tetragonal ordered MgSe<sub>0.25</sub>Te<sub>0.75</sub> [I-42m, no. 121], under biaxial strain of +1.6% in the (001) plane | DFT (PBEsol) | total energy per atom referenced to zero strain: 1.632 meV per atom | average in-plane normal stress (+ tensile, − compressive): 0.516 GPa
rhombohedral Sr<sub>2</sub>AsCl [R-3m, no. 166] | PBEsol+D3 | electron band mass: 0.40 m0
Sn2Ge4Si3C3 [P1] | HSE06 hybrid DFT | DOS within ~0.4 eV of E<sub>F</sub>: 0.065 states/eV per atom | formation energy referenced to the R3m phases of Ge<sub>2</sub>SiC and Sn<sub>2</sub>SiC: 21.73 meV per atom
trigonal CaMg<sub>5</sub>Sb<sub>4</sub> [P-3m1, no. 164] | HSEsol | theoretical direct band gap: 1.837 eV
Zn3Se2Te [P3m1] | HSE06 hybrid DFT | volume per atom: 25.0 A^3/atom
TaRhCo [P63/mmc] | MGGAC | DOS within ~0.2 eV of E<sub>F</sub>: 0.935 states/eV per atom
rhombohedral ordered InAs<sub>0.8</sub>Sb<sub>0.2</sub> [R3m, no. 160], cell parameters taken from In<sub>5</sub>P<sub>4</sub>Sb | DFT (PBEsol) (remark: without LO-TO splitting) | highest-frequency Γ mode without LO–TO splitting: 241 1/cm
monoclinic BaPb<sub>2</sub>V<sub>6</sub>O<sub>18</sub> [C2, no. 5] | HISS | volume per atom: 15.1 A^3/atom
monoclinic Th<sub>4</sub>N<sub>4</sub>ClF<sub>3</sub> [Cm, no. 8] | SCAN+rVV10 (remark: doubtful: it includes the strain energy of another functional's geometry) | ΔH<sub>f</sub>: -2.93 eV/atom
rhombohedral Ba<sub>2</sub>AgSi [R3m, no. 160] | HSE06 hybrid DFT | bulk modulus B: 16 GPa
orthorhombic SiSSe [I2<sub>1</sub>2<sub>1</sub>2<sub>1</sub>, no. 24] | r2SCAN meta-GGA | volume per atom: 24.4 A^3/atom
trigonal RbInSbH [P3m1, no. 156] | DFT-LDA | theoretical direct band gap: 0.748 eV
orthorhombic Rh<sub>3</sub>Pd<sub>3</sub>Zn<sub>3</sub>InGa<sub>2</sub> [Cmm2, no. 35] | DFT (PBEsol) | lowest zone-center optical phonon frequency (negative if imaginary): 58.55 1/cm
tetragonal Au<sub>2</sub>Bi<sub>2</sub>O<sub>2</sub>SSe [P4mm, no. 99] | BEEF-vdW | theoretical direct band gap: 0.451 eV
TiMnPt2 [I4/mmm] | PET-OMat-S (machine-learned potential) | volume per atom: 14.8 A^3/atom
rhombohedral InAlPAs [R3m, no. 160] | DFT (PBEsol) | theoretical direct band gap: 1.148 eV